Compound  Symmetry  Functional  Result
thallium copper oxide TlCuO  #12  HSE06 hybrid DFT  calculated band gap 0.72 eV
D022 hafnium trialuminide  -  r2SCAN meta-GGA  magnetic moment per atom 0.00 μB per atom
europium cadmium phosphide EuCd2P2  #164  r2SCAN meta-GGA  area fraction of {0001} facets in the Wulff shape 18 %
400 °C-annealed GaAs with an AlAs content of 35% and zinc doping of 10^18.4 cm⁻³ (growth conditions: 800 °C, anion share 0.6, 10^−1 bar hydrogen)  -  HSE (33% exact exchange) defect energies in mass action  log10 hole carrier concentration (cm-3) 18.14; supersaturation Δμ -0.565 eV